Computed values

Formula  Space group  Method  ⟨d_NN⟩ for Cd [Å]
monoclinic Rb2Cd2OSe2  C2/m  r2SCAN meta-GGA  2.113